[DFT (LDA)] In6TeSe2S3 (Cm), [100] axis strained uniaxially by -3.6%: mean electron mass = 0.08 electron masses
[hybrid DFT (HSE06)] B2NAs (P3m1): calculated band gap = 0.3 eV
[DFT (LDA)] SiS2-type BeBr2, -3.6% [001] uniaxial strain, lateral dimensions fixed: calculated smallest direct gap = 4.861 eV
[GFN1-xTB (tight binding)] InAl3As4 (P-43m), +2.25% [001] uniaxial strain, lateral dimensions fixed: energy relative to the unstrained cell = 2.896 meV/atom, uniaxial stress, positive in tension = 1.788 GPa